AgAlSe₃Zn (Cm), Cm order with 57% unlike pairs; PET-OMAD-S (machine-learned potential); S-wave velocity of the polycrystalline material: 1.991 km s⁻¹; θ_D^el: 232.2 K
BeCl₆GeKNa (R3), -1% biaxial strain in the (0001) plane; HSE; calculated band gap: 5.3 eV
LaAlP2O6 (R-3m), at 15 GPa; GW (G0W0 from HSE06); calculated minimum direct band gap: 5.265 eV
S₄Se₄TaW₃ (Imm2), -2.4% biaxial strain in the (010) plane; optB88-vdW; electronic DOS in a window of about ±0.4 eV centered on the Fermi energy: 0.325 states/eV per atom